DFT results

* Ni [R-3m, no. 166], neutral interstitial H atom, 27-atom supercell: DFT (r2SCAN) (remark: doubtful) total spin moment ms of the cell 18.73 μB
* ordered In0.75Al0.25P [R-3m, no. 166], neutral vacant P site (next to 3 Al and 3 In), 32-site supercell, all Δμ = 0 relative to the elemental phases: DFT (r2SCAN) E_f 0.10 eV
* Ag2SiS3 [Cmc21], (100) surface, 11.4 Å film: HSE12s calculated electronic band gap 2.99 eV
* MgHgZn2Se4 [Cm]: hybrid DFT (HSE06) average distance from Se to its 4 nearest neighbors 2.550 Å
* MoZnO4 [C2/m, no. 12]: BEEF-vdW calculated largest gap near EF 3.663 eV, calculated highest occupied to lowest unoccupied eigenvalue gap 3.663 eV; vs experimental value: MoZnO4 (wolframite, P2/c): band gap = 3.22 eV
* GaNbO4 [P2/c]: HISS+SOC (remark: doubtful) hole eff. mass (directional harmonic avg.) 1.540 m₀
* perovskite CuSeO3 [Pnma, no. 62], Se-site Te, dopant: Te, 12.5%: DFT (r2SCAN) total spin moment ms of the cell 8 μB, maximum spin magnetic moment on a single atom 0.656 μB
* In3Ga3NP4As [P1]: hybrid DFT (HSE06) calculated electronic band gap 1.06 eV
* VRb2Cl4Br2 [I4/mmm, no. 139]: PBEsol+DMFT largest long-lived d-shell local moment in the paramagnetic state 1.079 μB, largest unscreened (instantaneous) d-shell local moment 1.687 μB
* HC2N3 [Cmc2_1, no. 36], (1 1 0) surface plane, 11.6 Å slab: hybrid DFT (HSE06) EA 2.96 eV
* mitrofanovite Pt3Te4, Pt-site Ti (next to 6 Te), 1 in every 12 substituted: DFT (PBEsol) substitutional energy 0.22 eV
* Rb2TeBr3ClI2 [Cm, no. 8]: DFT (r2SCAN) calculated density 3.978 g/cm^3, ⟨dNN⟩ 2.906 Å, lattice parameter a 10.85 Å, unit cell dimension b 11.45 Å, c 7.747 Å, ∠(a, c) of the conventional cell 134.1 deg
* FeLiCsS2 [Cmme, no. 67], S-site As, 1 in every 12 substituted: DFT-LDA (remark: doubtful: it includes the strain energy of another functional's geometry) substitutional energy 2.27 eV
* Sr2AlNbO6 [Fm-3m], Hg substituting for Al, 1 in 4: AM05 calculated highest occupied to lowest unoccupied eigenvalue gap 0.000 eV
* Sn2AuPd8 [C2/m, no. 12]: DFT (r2SCAN) separation of the closest pair of atoms 2.639 Å
* RuRh6Pd [P4/mmm], neutral Rh vacancy (next to 2 Pd, 8 Rh and 2 Ru), 32-atom cell, from the pure elements: MACE-MPA-0 (machine-learned potential) E_f 1.78 eV
* PuBr3-type NdBr3, 2D sheet, 1L: mTASK EA 6.39 eV
* Bi8PbInAl2Sr4 [Pmm2, no. 25]: TM N(E) within ~0.4 eV of EF 0.470 states/eV per atom
* Sc2Zr2N3 [C2/m]: SevenNet-0 (machine-learned potential) V/N 13.5 Å³ per atom
* α-OsP4 [P21/c], (010) surface, 4.7 Å film: hybrid DFT (HSE06) surface energy σ 1.66 J/m2
* Nb3Se4 [P6_3/m, no. 176], Se-site Br (6-fold site), 1 in every 24 substituted: hybrid DFT (HSE06) N(E) within ~0.4 eV of EF 0.240 states/eV per atom
* NiCoLaP2, (100)-cut slab, thickness ≈ 8 Å, Y substituted for the outermost La: BLYP N(E) within ~0.2 eV of EF 0.648 states/eV per atom
* Al3Co [P4_2/mnm, no. 136]: hybrid DFT (HSE06) N(E) within ~0.4 eV of EF 0.207 states/eV per atom
* ordered GaP0.2As0.8 [Imm2, no. 44], (1 0 0) surface plane, 4.0 Å slab: DFT (PBEsol) EA 3.71 eV
* In2Au3Pd [C2/m, no. 12], (1 0 0) surface plane, 11.9 Å slab: DFT-LDA workfunction 4.51 eV
* InAl4N5 [I-4], (100) surface, 3.5 Å film: PBEsol+D3 (remark: doubtful: it includes the strain energy of another functional's geometry) surface energy σ 3.79 J/m2
* Ni2UP2 [I4/mmm, no. 139], (1 0 0) surface plane, 7.4 Å slab: hybrid DFT (HSE06) net spin moment 0.49 μB per atom
* Mn2CrC [Cmcm, no. 63]: DFT-LDA N(E) within ~0.4 eV of EF 0.983 states/eV per atom
* Ti2CoS4 [C2/m, no. 12], (0 0 1) surface plane, 10.2 Å slab: HISS workfunction 5.21 eV
* La3Pt2CuIn3 [P31m], Gd substituting for La, 1 in 9: hybrid DFT (HSE06) N(E) within ~0.4 eV of EF 0.432 states/eV per atom, spin polarization near the Fermi level -0.97 %, total spin moment ms of the cell 7.153 μB, maximum spin magnetic moment on a single atom 7.129 μB
* W3NbC4 [Fmm2, no. 42]: DFT (PBEsol) V/N 10.5 Å³ per atom
* chalcopyrite GaAgTe2, Ga-site P, 1 in every 8 substituted: SevenNet-l3i5+D3(BJ) (machine-learned potential) substitutional energy 1.61 eV